compound; system; functional; total magnetic moment in charge state -1 [μB]; total magnetic moment in charge state -2 [μB]
indium phosphide; beryllium-carbon pair (Be_In–C_P); HSE06 hybrid DFT; 1; 0